delafossite CuRhO2 [R-3m]
functional: r2SCAN+U
energy of formation: -0.9 eV/atom